amorphous InGaZnO$_{4}$ quenched at 3 K/ps, O atom (bonded to 2 In and 2 Ga; 3.29 Å from the defect) at an O vacancy (charge 0; the missing O was bonded to 1 In, 1 Ga and 1 Zn; nearest metals Ga at 1.5 Å, Zn at 1.8 Å, In at 1.8 Å, In at 3.4 Å and Zn at 3.4 Å) | DFT-r2SCAN (remark: not checked against measurements; a learned potential made the glass; with the core hole its sign may differ) | initial-state O 1s binding-energy shift (relative to its element's mean in the defect-free film): -0.04 eV | initial-state O 1s binding-energy shift (relative to the same atom without the defect): -0.26 eV